We ran PBEsol on the (10-10) face of hexagonal MoN in P63/mmc (4.9 Å film) and found that its N(E) within ~0.2 eV of EF is 0.538 states/eV per atom.
We ran PBE on the (010) face of α-ZrSi (7.5 Å film) and found that its N(E) within ~0.2 eV of EF is 0.453 states/eV per atom.
We ran PBE on a (111) film of Fe3Ge (about 8 Å thick) and found that its N(E) within ~0.2 eV of EF is 0.666 states/eV per atom, its DOS spin polarization near EF is -53.38 % and its highest spin magnetic moment among all atomic sites is 2.305 μ_B.
We ran PBEsol on the (010) face of orthorhombic AlMo3 in Immm (4.4 Å film) and found that its N(E) within ~0.2 eV of EF is 1.111 states/eV per atom.
We ran LDA on the (11-20) face of rhombohedral SnBeAs2 in R3m (5.9 Å film) (remark: doubtful) and found that its N(E) within ~0.2 eV of EF is 0.248 states/eV per atom.
We ran LDA on the (11-20) surface of CrMnTe2 in R3m (8.9 Å film) and found that its N(E) within ~0.2 eV of EF is 0.953 states/eV per atom, its DOS spin polarization near EF is -17.82 % and its highest spin magnetic moment among all atomic sites is 3.977 μ_B.
We ran PBEsol on the (110) face of tetragonal CuAgTi4 in P4/mmm (6.2 Å film) and found that its N(E) within ~0.2 eV of EF is 1.765 states/eV per atom.
We ran PBEsol on VSn2S2Se4 in C2/m and found that its N(E) within ~0.2 eV of EF is 0.585 states/eV per atom, its DOS spin polarization near EF is 59.51 % and its highest spin magnetic moment among all atomic sites is 1.291 μ_B.
We ran PBEsol on the (110) face of monoclinic TiGeSi in C2/c (7.6 Å film) and found that its N(E) within ~0.2 eV of EF is 0.632 states/eV per atom.
We ran PBEsol on the (010) face of MoPt2-type Pt2V (5.7 Å film) and found that its N(E) within ~0.2 eV of EF is 1.487 states/eV per atom.
We ran r²SCAN+SOC on the (100) face of tetragonal TlCu2Se2 in I4/mmm (3.8 Å film) and found that its N(E) within ~0.2 eV of EF is 0.262 states/eV per atom.
When a sheet of monoclinic NbW3Se2Te6 in Pm (1 layer) is calculated with LDA, the N(E) within ~0.2 eV of EF is 0.256 states/eV per atom.
When cubic AlMoTi2 in Fm-3m is calculated with PBE, the N(E) within ~0.2 eV of EF is 0.707 states/eV per atom and the mean magnitude of the group velocity on the Fermi surface is 3.152 10⁵ m/s.
We ran PBE on the (001) face of orthorhombic FeB4 in Pnnm (9.0 Å film) (remark: doubtful) and found that its N(E) within ~0.2 eV of EF is 0.391 states/eV per atom.
We ran PBEsol on the (010) face of orthorhombic FeTe2 (9.2 Å film) and found that its N(E) within ~0.2 eV of EF is 0.975 states/eV per atom, its DOS spin polarization near EF is -43.54 % and its highest spin magnetic moment among all atomic sites is 1.405 μ_B.
We ran PBE+rVV10L on the (100) surface of ZrFePdSi2 in I-4m2 (3.9 Å film) (remark: doubtful) and found that its N(E) within ~0.2 eV of EF is 0.767 states/eV per atom.
When the (10-11) surface of SnGe2 in P-3m1 (7.0 Å film, hydrogen-capped) is calculated with r2SCAN, the N(E) within ~0.2 eV of EF is 0.037 states/eV per atom.
When a (010) film of ZrTiSi2 (about 14 Å thick (on the ordered crystal's own axes)) is calculated with PBEsol, the N(E) within ~0.2 eV of EF is 0.570 states/eV per atom.
When the (010) face of orthorhombic NbTiGe4 in Amm2 (5.6 Å film) is calculated with r2SCAN, the N(E) within ~0.2 eV of EF is 0.732 states/eV per atom.
We ran LDA on the (110) surface of Fe2PtNi in Pmmm (8.5 Å film) and found that its N(E) within ~0.2 eV of EF is 0.905 states/eV per atom, its DOS spin polarization near EF is -57.46 % and its highest spin magnetic moment among all atomic sites is 2.843 μ_B.
When the (11-20) surface of L11 PtPd in R-3m (8.4 Å film) is calculated with PBE, the N(E) within ~0.2 eV of EF is 2.057 states/eV per atom.
We ran PBE on tetragonal AlCuCoTi in P4mm and found that its N(E) within ~0.2 eV of EF is 0.696 states/eV per atom and its mean magnitude of the group velocity on the Fermi surface is 3.003 10⁵ m/s.
When cubic SnAuNi2 in Fm-3m is calculated with PBEsol, the N(E) within ~0.2 eV of EF is 0.522 states/eV per atom, the mean magnitude of the group velocity on the Fermi surface is 6.739 10⁵ m/s, the Hill-averaged shear modulus GH is 30.63 GPa, the VRH Young's modulus is 86.78 GPa, the single-crystal elastic constant C11 is 181.5 GPa and the single-crystal elastic constant C12 is 169.3 GPa.
When a sheet of orthorhombic CeTe3 in Cmcm (1 layer) is calculated with rev-vdW-DF2 (remark: doubtful), the N(E) within ~0.2 eV of EF is 1.977 states/eV per atom.